Computed values

Formula  Symmetry  Method  Net moment [μB per atom]
tetragonal Zn2Eu3Ba  P4mm  HISS  3.78